{"formula": "monoclinic ZnCu2SiSTe3", "sg": "Cm, no. 8", "xc": "optB88-vdW", "remark": "doubtful: the gap is so narrow that the bands may be inverted", "mean electron effective mass [m_e]": 0.07}
{"formula": "tetragonal TlNa2PS4", "sg": "I-42m, no. 121", "xc": "GGA-PBEsol", "mean electron effective mass [m_e]": 1.17}
{"formula": "orthorhombic PbGeSi2O8", "sg": "Immm, no. 71", "xc": "GGA-PBEsol", "mean electron effective mass [m_e]": 0.24}
{"formula": "tetragonal lithium copper aluminum selenide LiCuAl2Se4", "sg": "I-42m, no. 121", "xc": "sX-LDA", "mean electron effective mass [m_e]": 0.21}
{"formula": "cubic Mg6NPAs2", "sg": "Fm-3m, no. 225", "xc": "GGA-PBEsol", "mean electron effective mass [m_e]": 0.06}
{"formula": "monoclinic Bi2Sr2O2S3", "sg": "C2/m, no. 12", "xc": "GGA-PBEsol", "mean electron effective mass [m_e]": 0.40}
{"formula": "tetragonal copper cobalt iodide Cu2CoI4", "sg": "I-42m, no. 121", "xc": "HSE", "mean electron effective mass [m_e]": 2.53}
{"formula": "rhombohedral CuBa2O2F", "sg": "R-3m, no. 166", "xc": "vdW-DF-cx", "mean electron effective mass [m_e]": 0.90}
{"formula": "trigonal indium zirconium fluoride In2ZrF6", "sg": "P-3m1, no. 164", "xc": "r2SCAN+rVV10", "mean electron effective mass [m_e]": 0.60}
{"formula": "trigonal thallium lead gallium fluoride TlPbGaF6", "sg": "P3, no. 143", "xc": "r²SCAN", "mean electron effective mass [m_e]": 0.70}
{"formula": "tetragonal strontium copper telluride SrCu2Te2", "sg": "I4/mmm, no. 139", "xc": "HSE12s+SOC", "mean electron effective mass [m_e]": 0.25}
{"formula": "Ge3SeTe2", "sg": "C2/c", "xc": "HSE", "remark": "doubtful", "mean electron effective mass [m_e]": 0.06}
{"formula": "rhombohedral PbSnNaKBr6", "sg": "R3, no. 146", "xc": "GGA-PBEsol", "mean electron effective mass [m_e]": 0.60}
{"formula": "YMgNS", "sg": "R-3m", "xc": "DFT-LDA", "mean electron effective mass [m_e]": 0.55}
{"formula": "Cu2ZnTiS4", "sg": "I-42m", "xc": "N12", "mean electron effective mass [m_e]": 1.18}
{"formula": "orthorhombic W2Se3Te", "sg": "Imm2, no. 44", "xc": "rVV10", "remark": "doubtful", "mean electron effective mass [m_e]": 0.55}